Within SevenNet-0 (machine-learned potential), CdCu2HfSe2Te2 [Fmm2, orthorhombic] (-0.5% equibiaxial strain in (001)) is found to have a cell volume per atom of 27.8 Å3/atom. Within DFT-PBEsol, BeSe4TeZn4 [Cm, monoclinic] is found to have a Hill-averaged shear modulus G_H of 30.73 GPa, a Hill Young's modulus E_H of 79.39 GPa, a Poisson's ratio (Voigt–Reuss–Hill average) of 0.292, a polycrystalline longitudinal sound velocity of 4.419 km s⁻¹ and a S-wave velocity of the polycrystalline material of 2.397 km s⁻¹. Within DFT-PBEsol, FeGaMnPt [F-43m, cubic] (same cell size and shape as MnFeNiGa) is found to have a N(E) within ~0.2 eV of E_F of 0.518 states/eV per atom, an average Fermi velocity of 1.951 10⁵ m/s, a degree of spin polarisation around E_F of 87.76 % and a maximum site-projected spin moment of 2.780 μ_B. AlBi2CrO6 [R3, rhombohedral] was studied in r²SCAN+rVV10, where its cell volume per atom equals 11.4 Å3/atom. Within GW (G0W0@HSE06), MgPbSn2Te4 [P2/m, monoclinic] is found to have a calculated direct gap E_g,dir of 0.641 eV. Within Stillinger-Weber (force field), ordered ZnS0.2Se0.4Te0.4 [R3m, rhombohedral] is found to have a bulk modulus B of 87 GPa. ordered YIn0.5Ga0.5N2 [Amm2, orthorhombic] was studied in optB88-vdW, where its cell volume per atom equals 16.2 Å3/atom. Within BLYP, C4Si2VW [P3m1, trigonal] is found to have a N(E) within ~0.2 eV of E_F of 0.406 states/eV per atom. Within DFT (r2SCAN), Ba2InAuAs2 [P-6m2] is found to have a cell volume per atom of 29.8 Å3/atom. Ga4InSb3Te3 [Pmm2, orthorhombic] was studied in DFT-PBEsol, where its S-wave velocity of the polycrystalline material equals 1.772 km s⁻¹ and its θ_D from the mean sound velocity equals 186.5 K. Within DFT-PBEsol, CrV8W3 [C2/m, monoclinic] is found to have a polycrystalline longitudinal sound velocity of 5.594 km s⁻¹, a S-wave velocity of the polycrystalline material of 2.572 km s⁻¹ and a θ_D from the mean sound velocity of 362.3 K. Within DFT (r2SCAN), SnPtS3Se [C2/m] is found to have a cell volume per atom of 23.0 Å3/atom.